When an In2GaAs3(11-20) slab in P3m1, no. 156 (d_slab = 4.2 Å) is calculated with DFT-PBEsol, the ionization energy is 5.18 eV. We ran DFT-PBEsol on a substitutional Cd impurity at the Mg site in MgCuZn in Imma, no. 74 (25% Cd doping) and found that its density of states within about 0.4 eV of the Fermi level is 0.230 states/eV per atom. When an isolated sheet of TaWS2Te2 in Cm, no. 8 (thickness 1 layer) is calculated with DFT (LDA) (remark: doubtful), the work function is 5.76 eV. When an ordered MgS0.5Se0.5(110) slab in P4/mmm, no. 123 (d_slab = 5.3 Å) is calculated with DFT (LDA), the electron affinity is 3.08 eV. When In2PAs in P-4m2 is calculated with PET-OMAD-S+D3(BJ) (machine-learned potential), the volume is 26.0 Å³ per atom. We ran DFT-PBEsol on InScZnO4 in R3m, no. 160 and found that its calculated band gap is 1.83 eV. We ran DFT-PBEsol on a neutral In vacancy (site 1 of 3) in In3GaAl2P6 in P3m1, no. 156 (36 atoms per supercell) and found that its calculated gap between filled and empty levels is 0.000 eV. When a TiTaNbC3(110) slab in I4mm, no. 107 (d_slab = 8.9 Å) is calculated with DFT-PBE, the density of states within about 0.2 eV of the Fermi level is 0.258 states/eV per atom. We ran optB88-vdW on an isolated sheet of TaSnS3Se in Pm, no. 6 (number of layers: 2) and found that its cleavage energy is 0.37 J/m². We ran DFT-PBE on a thin (100)-oriented layer of CoAl (cobalt aluminide) (~8 Å thick, indexed on the ordered crystal's axes, outermost Al replaced by Si) and found that its magnetic moment is 0.34 μB per atom. When a neutral N vacancy (site 1 of 2) in β-Ge3N4 in P63/m (28-atom cell, Ge-rich) is calculated with PET-OMat-S (machine-learned potential), the formation energy is 2.19 eV. When cubic perovskite YAlO3 in Pm-3m is calculated with HSE06@PBE, the calculated band gap is 4.67 eV. When an isolated sheet of 1T-platinum diselenide in P-3m1, no. 164 (number of layers: 2) is calculated with DFT (LDA), the ionization energy is 5.05 eV. When BaSrCeSnO6 in Pmmm is calculated with DFT-PBEsol, the volume is 15.4 Å³ per atom. When an isolated sheet of NbOBrI in C2, no. 5 (thickness 1 layer) is calculated with DFT (LDA), the electron affinity is 4.79 eV. We ran DFT (r2SCAN) on a TiTaSi4(010) slab in Amm2, no. 38 (d_slab = 7.1 Å) and found that its mean distance to the nearest neighbour is 2.459 Å, its distance between the film's outermost nuclei is 5.894 Å and its shortest distance between two atoms is 2.331 Å. We ran LAK on Pb2MoWO8 in I-4 and found that its electron effective mass is 1.22 electron masses. When FeCoNi2 in Pmmm, no. 47 is calculated with DFT-PBEsol, the magnetic moment is 0.71 μB per atom. We ran SevenNet-l3i5 (machine-learned potential) on a Zr2NiZnGe2(010) slab in Immm, no. 71 (d_slab = 5.7 Å) and found that its surface energy is 1.55 J/m². When an alpha-cristobalite silica(100) slab (d_slab = 12.6 Å) is calculated with DFT-PBEsol, the surface energy is 2.03 J/m². As measured, SiO2 (phase not stated) has a mean surface energy of 0.287 J/m². We ran PBE+D4 on Cl substituting for S (site 1 of 4) in CdZn2S2Te in P3m1 (1 in 12) and found that its calculated gap between filled and empty levels is 0.000 eV. When a substitutional Zr impurity at the Ca site in CaPt5 in P6/mmm, no. 191 (1 in every 6 substituted) is calculated with DFT-PBEsol, the density of states within about 0.4 eV of the Fermi level is 0.672 states/eV per atom. When a gamma-TiCu(100) slab in P4/nmm, no. 129 (d_slab = 9.4 Å) is calculated with RPBE, the surface energy is 1.81 J/m². We ran PET-OMat-S (machine-learned potential) on CrB4 in Pnnm and found that its formation energy is -0.28 eV per atom. When a neutral Ga vacancy (site 2 of 3) in InGa3As2Sb2 in P3m1, no. 156 (biaxially strained by +1.6% in the (0001) plane, supercell of 32 atoms, pure-element chemical potentials) is calculated with DFT-PBE, the formation energy is 2.16 eV. We ran DFT-PBE on Nb substituting for Ta in HfTaSi in Fmmm (25% Nb) and found that its lattice constant a is 5.165 Å, its lattice constant b is 8.819 Å, its lattice constant c is 9.129 Å, its mean distance from the doped site to its 15 nearest neighbours is 3.097 Å and its change in volume per atom is 0.251 %. When In6P3Sb2As in P31m, no. 157 is calculated with optB86b-vdW (remark: doubtful: it includes the strain energy of another functional's geometry), the formation energy is -0.10 eV per atom. When a neutral interstitial B atom in PtZn2 in Fm-3m, no. 225 (in the zinc-rich limit, using a cell of 24 atoms) is calculated with DFT (r2SCAN) (remark: doubtful), the formation energy is 0.63 eV. When NaLiSi4N6 in Cm, no. 8 is calculated with DFT-PBEsol, the calculated band gap is 4.50 eV. We ran r2SCAN+D3(BJ) on a sheet of ZrPt2Se3Te3 in Cm (1 layer) (remark: doubtful) and found that its ionization energy is 4.70 eV. When Pt4Ag in P-1, no. 2 is calculated with PET-OMat-S (machine-learned potential), the volume is 15.9 Å³ per atom. When Mo2RuIrO8 in P2/m is calculated with DFT-PBEsol (remark: doubtful: two programs disagree under PBEsol), the energy of mixing from Ru3IrO8 and Mo3IrO8 in the P2/m structure is -52.09 meV/atom.